First-principles data

Within r2SCAN, KBiO$_{2}$ (C2/c) (+2% biaxial strain in the (010) plane) (remark: without LO-TO splitting) is found to have a highest optical phonon frequency at Γ of 533 cm-1.

Within EAM (force field), Ti$_{4}$TaAg$_{3}$ (P4/mmm) (remark: without LO-TO splitting) is found to have a highest optical phonon frequency at Γ of 227 cm-1.

KY$_{2}$NbO$_{6}$ (C2/m) was studied in PBEsol (remark: without LO-TO splitting), where its highest optical phonon frequency at Γ equals 789 cm-1.

In2Al3P4Sb (R3m) (+2% biaxial strain in the (11-20) plane, other dimensions held) was studied in DSH, where its calculated bandgap energy equals 1.00 eV.

Within PBEsol, ordered In$_{0.5}$Al$_{0.5}$Zr$_{3}$ (P4/mmm) is found to have a stiffness matrix element C33 of 151.8 GPa, a stiffness matrix element C44 of 77.27 GPa, a ν (Hill average) of 0.275, a polycrystalline longitudinal elastic wave velocity v$_{l}$ of 5.128 km s⁻¹, a transverse wave speed c$_{T}$ in a polycrystalline solid of 2.856 km s⁻¹ and an elastic Debye temperature θ$_{D}$ of 344.0 K.

SrMg$_{2}$H$_{6}$ (P$\bar{3}$1m) was studied in PBEsol, where its formation energy equals -0.32 eV atom⁻¹.

SnPt$_{2}$S$_{2}$Te$_{2}$Se$_{2}$ (Cm) was studied in LDA (remark: doubtful: it includes the strain energy of another functional's geometry), where its formation energy equals -0.41 eV atom⁻¹.

Within rMGGAC, boron nitride (BN) (Fmm2) (-2% biaxial strain in the (010) plane) is found to have a calculated bandgap energy of 4.42 eV. In the lab, unstrained BN (hexagonal (α-BN), P63/mmc) shows a band gap of 6.0 eV (approximate).

Within r2SCAN+D4, RbKGaF$_{5}$ (Pmmm) (remark: without LO-TO splitting) is found to have a highest optical phonon frequency at Γ of 525 cm-1.

Within HSE06, BeCd$_{3}$S$_{3}$Se (P3m1) (at 1 GPa) is found to have a calculated bandgap energy of 1.97 eV.

Within HSE06, K$_{2}$LuAlO$_{4}$ (P2/m) is found to have a calculated bandgap energy of 4.89 eV.

Ba2MgF6 (I4/mmm) was studied in rSCAN (remark: doubtful: it includes the strain energy of another functional's geometry), where its formation energy equals -4.11 eV atom⁻¹.

Pb3CdSSe3 (Cm) was studied in PBEsol, where its lowest zone-centre optic mode frequency (negative when imaginary) equals 47.24 cm-1.

Within SevenNet-0 (machine-learned potential), Sr$_{4}$Au$_{4}$BiSb$_{3}$ (P$\bar{4}$3m) is found to have a lowest zone-centre optic mode frequency (negative when imaginary) of 19.62 cm-1.

Within r2SCAN+D3(BJ), TiSnPtS$_{6}$ (R3) (at 6 GPa) is found to have an average volume per atom of 18.4 A^3/atom.

BaSrMgIn (F$\bar{4}$3m) was studied in optB86b-vdW, where its electronic density of states near the Fermi level (within about 0.2 eV) equals 0.889 states/eV per atom and its average v$_{F}$ equals 3.655 10⁵ m/s.